First-principles data

* surface step CoH(PF3)4(ads) → CoH(PF3)3(ads) + PF3(ads) on Co/Si-terminated CoSi(100) with a preadsorbed PF3 coverage of 2.6 nm⁻², periodic surface cell of 1.56 square nanometres: RPBE//rev-vdW-DF2 (remark: an earlier saddle may be higher; the clean surface's value is doubtful) change in transition-state energy from the clean surface, with both energies relative to the gas -0.31 eV